Simulation summary

| Crystal | Symmetry | Method | Remark | Net magnetic moment [μB/atom] |
|---|---|---|---|---|
| TlCuSe2 | I-42d | GGA-PBE | - | 0.00 |
| Rb2Pt3O4 | R-3m | r2SCAN+rVV10 | - | 0.00 |
| FeBrCl2 | Pnnm | r2SCAN+rVV10 | - | 0.00 |
| trigonal PbGaBaH | #156 | r²SCAN | - | 0.00 |
| tetragonal Mn2La4P2O5 | #115 | r²SCAN | - | 0.00 |
| GdPdBi | F-43m | r2SCAN+rVV10 | - | 0.00 |
| SrYb2O3 | P-3m1 | r2SCANh | - | 0.00 |
| trigonal NiPrTeO6 | #163 | r²SCAN | 4f moments left out; the magnetic order is undecided | 0.00 |
| tetragonal Rh2LaP2 | #129 | r²SCAN | - | 0.00 |
| tetragonal HfGeO4 | #88 | r²SCAN | - | 0.00 |
| rhombohedral AgMg5 | #166 | r²SCAN | - | 0.00 |
| IrSb | P63/mmc | r²SCAN | - | 0.00 |
| tetragonal NiCs2Cl5 | #123 | r²SCAN | - | 0.00 |
| NiInCl3 | Pm-3m | HSE06+D3 | - | 0.00 |
| rhombohedral ordered Mg0.5Cd0.5Te | #160 | r2SCAN+rVV10 | - | 0.00 |
| monoclinic Sr2BC3N3 | #8 | r²SCAN | - | 0.00 |
| orthorhombic MoNbB2 | #38 | GGA-PBE | - | 0.00 |
| NiAs-type SnCu | - | r2SCAN+rVV10 | - | 0.00 |
| monoclinic Fe2Ge2Se7 | #5 | r²SCAN | - | 0.00 |
| Rb2AgCeF6 | Fm-3m | r2SCAN+U | the magnetic order is undecided | 0.10 |
| trigonal Zn2MnAs2 | #164 | r²SCAN | - | 0.00 |
| cubic MgNa6Si8 | #205 | r²SCAN | - | 0.00 |
| monoclinic Ti2Li3O5 | #12 | r²SCAN | - | 0.00 |
| monoclinic CrTbO4 | #14 | r2SCAN+U | 4f moments left out | 0.17 |
| RhTe2 | Pa-3 | r2SCAN+rVV10 | - | 0.00 |
| tetragonal PbNdCa2N | #123 | GGA-PBE | 4f moments left out | 0.00 |
| orthorhombic Fe2RbF6 | #74 | r²SCAN | the magnetic order is undecided | 0.51 |
| monoclinic HgCuPS4 | #7 | r2SCAN+rVV10 | - | 0.00 |
| titanite-type TaAlCaO5 | - | GGA-PBE | - | 0.00 |
| hexagonal ZnKSb | #194 | r²SCAN | - | 0.00 |
| cubic GaYLi2 | #225 | GGA-PBE | - | 0.00 |
| triclinic FeBa2O3 | #1 | r2SCAN+U | - | 0.33 |